Computed values

We ran ωB97X-D3(BJ) on gaseous GeH3(OMe) (name: methoxygermane) and found that its shortest Ge-H distance (center to ligand) is 1.528 Å, its longest Ge-H distance (center to ligand) is 1.539 Å, its Ge-O distance is 1.779 Å, its smallest H-Ge-H angle is 110 degrees, its largest H-Ge-H angle is 112 degrees and its smallest H-Ge-O angle is 105 degrees.